alpha-Al2O3 (R-3c), C on O's site next to La on Al's site, charge -1, spin 1/2, about C1 symmetry, nucleus: Al with 5 O at 1.89 to 2.04 Å and 1 C at 1.96 Å, 1.96 Å from the atom with the most spin by HSE06 (remark: the isotropic part lacks core polarization) => ²⁷Al principal hyperfine constant A_ii (smallest in magnitude) -21.4 MHz, ²⁷Al principal hyperfine constant A_ii (middle in magnitude) -26.8 MHz, largest-magnitude principal value of the ²⁷Al hyperfine tensor -27.1 MHz
AlN, B substituting for Al paired with B substituting for Al, charge -1, spin 1/2, about C1 symmetry, nucleus: Al with 4 N at 1.88 to 2.01 Å, 3.18 Å from the atom with the most spin by HSE06 (remark: this charge is never the stable one; the isotropic part lacks core polarization) => ²⁷Al principal hyperfine constant A_ii (smallest in magnitude) 79.6 MHz, ²⁷Al principal hyperfine constant A_ii (middle in magnitude) 79.6 MHz, largest-magnitude principal value of the ²⁷Al hyperfine tensor 88.9 MHz